PBEsol ΔSCF on HSE06 geometries predicts that a Hf atom (bonded to 6 O at 2.03 to 2.25 Å and 1 H at 2.04 Å; bonded to the added H; 1.0 Å into the monoclinic HfO2 from the interface) at an O vacancy with added 2 H (charge 0; 0.3 Å into the amorphous SiO2 from the interface) in a stack of monoclinic HfO₂(001) film on an amorphous SiO₂ substrate (remark: atoms' shifts narrowly missed their lab check; one small model of the interface; atoms move off their sites; the frozen core made Hf's shifts 21% too large in test molecules) has a core-level Hf 4f binding-energy shift (relative to the same atom without the defect) of -0.33 eV, an initial-state part of the Hf 4f shift (relative to the same atom without the defect) of -0.27 eV and a final-state (screening) part of the Hf 4f shift (relative to the same atom without the defect) of -0.06 eV.
r2SCAN ΔSCF on HSE06 geometries predicts that a Hf atom (bonded to 6 O at 2.02 to 2.54 Å; 2.1 Å from the defect's centre; 4.7 Å into the amorphous HfO2 from the interface) at an O vacancy (charge +1; spin moment 1 μB; 3.1 Å into the amorphous HfO2 from the interface) in a stack of amorphous HfO₂ on an amorphous Al₂O₃ substrate (remark: atoms' shifts narrowly missed their lab check; one small model of the interface; the mean of any spin-split line; includes a move of the unpaired electrons, which photoemission may not show; the frozen core made Hf's shifts 21% too large in test molecules) has a core-level Hf 4f binding-energy shift (relative to the same atom without the defect) of 0.27 eV.
HSE06 ΔSCF on r2SCAN geometries predicts that the vacancy-H pair (V_Zr–Hᵢ) in ordered Hf₀.₅Zr₀.₅O₂ (space group #7) (polar orthorhombic phase, Hf and Zr in alternate (001) planes, charge -3, atom: Hf with 7 O at 1.99 to 2.29 Å, 3.4 Å from the defect) (remark: such values missed their lab check, which had only other elements; the frozen core may make Hf's shifts 10 to 20% too large) has a core-level Hf 4f binding-energy shift (relative to the perfect crystal) of -0.76 eV.
LAK ΔSCF on r2SCAN geometries gives a Hf atom (bonded to 6 O at 1.96 to 2.45 Å; 5.5 Å into the amorphous HfO2 from the electrode's outer plane) in a stack of TiN(001)/a-HfO₂/TiN(001) (+5.2 O/nm²) (remark: atoms' shifts narrowly missed their lab check; one small model of the interface; the stack has a lower, rebuilt form; the shift's zero is unsure by a few tenths of an eV; the frozen core made Hf's shifts 21% too large in test molecules) a core-level Hf 4f binding-energy shift (relative to the mean line 3 to 5.5 Å from the metal in the amorphous HfO2) of -0.10 eV.
PBEsol ΔSCF on r2SCAN geometries gives the O-O pair (Oᵢ–Oᵢ) in monoclinic hafnium oxide (charge -2, atom: Hf with 9 O at 2.06 to 2.74 Å, 2.1 Å from the defect) (remark: such values missed their lab check, which had only other elements; the frozen core may make Hf's shifts 10 to 20% too large) a core-level Hf 4f binding-energy shift (relative to the perfect crystal) of -0.64 eV.
PBEsol ΔSCF on HSE06 geometries gives a Hf atom (bonded to 6 O at 1.97 to 2.26 Å; bonded to the added O; 0.3 Å into the amorphous SiO2 from the SiO2/HfO2 interface nearest the channel's lower face) at interstitial O (charge -2; 0.8 Å into the amorphous HfO2 from the SiO2/HfO2 interface nearest the channel's lower face) in a stack of HfO₂ on SiO₂/Si(110) (remark: atoms' shifts narrowly missed their lab check; one small model of the interface; includes a wider rearrangement of the stack; a final state kept from drawing electrons into an empty level; the frozen core made Hf's shifts 21% too large in test molecules; includes this model's interface dipole) a core-level Hf 4f binding-energy shift (relative to the mean line inside the amorphous HfO2 without the defect) of -0.22 eV, an initial-state part of the Hf 4f shift (relative to the mean line inside the amorphous HfO2 without the defect) of -0.41 eV and a final-state (screening) part of the Hf 4f shift (relative to the mean line inside the amorphous HfO2 without the defect) of 0.19 eV.
PBEsol ΔSCF on HSE06 geometries gives a Hf atom (bonded to 6 O at 1.95 to 2.58 Å; 5.7 Å into the amorphous HfO2 from the interface) in a stack of HfO2 on GaAs(110) (remark: atoms' shifts narrowly missed their lab check; one small model of the interface; a final state kept from drawing electrons into an empty level; the frozen core made Hf's shifts 21% too large in test molecules) a core-level Hf 4f binding-energy shift (relative to the mean line inside the amorphous HfO2) of -0.03 eV, an initial-state part of the Hf 4f shift (relative to the mean line inside the amorphous HfO2) of -0.07 eV and a final-state (screening) part of the Hf 4f shift (relative to the mean line inside the amorphous HfO2) of 0.04 eV.
r2SCAN ΔSCF on HSE06 geometries gives a Hf atom (bonded to 7 O at 1.94 to 2.76 Å; 0.8 Å into the amorphous HfO2 from the interface) in a stack of amorphous La₂O₃ on an amorphous HfO₂ substrate (remark: atoms' shifts narrowly missed their lab check; one small model of the interface; the frozen core made Hf's shifts 21% too large in test molecules) a core-level Hf 4f binding-energy shift (relative to the mean line inside the amorphous HfO2) of -0.34 eV.
HSE06 ΔSCF gives a Hf atom (bonded to 7 O at 2.02 to 2.28 Å; 6.4 Å into the orthorhombic Hf0.5Zr0.5O2 from the interface) in a stack of orthorhombic Hf₀.₅Zr₀.₅O₂(100)/amorphous Al₂O₃ stack (remark: atoms' shifts narrowly missed their lab check; one small model of the interface; the alloy is an ordered stand-in; the frozen core made Hf's shifts 21% too large in test molecules) a core-level Hf 4f binding-energy shift (relative to the mean line inside the orthorhombic Hf0.5Zr0.5O2) of -0.07 eV.
PBEsol ΔSCF on HSE06 geometries gives a Hf atom (bonded to 5 O at 2.02 to 2.17 Å and 1 H at 2.24 Å; bonded to the added H; 0.3 Å into the amorphous HfO2 from the interface) at an O vacancy with added 2 H (charge +2; 0.1 Å into the amorphous InGaZn4O7 from the interface) in a stack of amorphous HfO₂ on an amorphous InGaZn₄O₇ substrate (remark: atoms' shifts narrowly missed their lab check; one small model of the interface; includes a wider rearrangement of the stack; the frozen core made Hf's shifts 21% too large in test molecules) a core-level Hf 4f binding-energy shift (relative to the same atom without the defect) of 0.31 eV, an initial-state part of the Hf 4f shift (relative to the same atom without the defect) of 0.40 eV and a final-state (screening) part of the Hf 4f shift (relative to the same atom without the defect) of -0.09 eV.
r2SCAN ΔSCF predicts that Al on Ga's site next to Hf on In's site in InGaZnO4 (space group P2/m) (Ga and Zn ordered in rows, charge +1, on the In site with 6 O at 2.17 to 2.23 Å, atom: Hf with 7 O at 2.07 to 2.34 Å, part of the defect) (remark: such values missed their lab check, which had only other elements; the frozen core may make Hf's shifts 10 to 20% too large) has a core-level Hf 4f binding-energy shift (relative to Hf on Ga's site at charge +1) of 0.40 eV, an initial-state part of the Hf 4f shift (relative to Hf on Ga's site at charge +1) of 0.47 eV and a final-state (screening) part of the Hf 4f shift (relative to Hf on Ga's site at charge +1) of -0.07 eV.
PBEsol ΔSCF on HSE06+D3(BJ) geometries gives a Hf atom (bonded to 5 O at 1.93 to 2.42 Å and 1 S at 2.92 Å; 1.4 Å into the amorphous HfO2 from the interface) in a stack of a-HfO₂ on monolayer MoS₂ (remark: atoms' shifts narrowly missed their lab check; one small model of the interface; the frozen core made Hf's shifts 21% too large in test molecules) a core-level Hf 4f binding-energy shift (relative to the mean line inside the amorphous HfO2) of -0.17 eV, an initial-state part of the Hf 4f shift (relative to the mean line inside the amorphous HfO2) of -0.14 eV and a final-state (screening) part of the Hf 4f shift (relative to the mean line inside the amorphous HfO2) of -0.03 eV.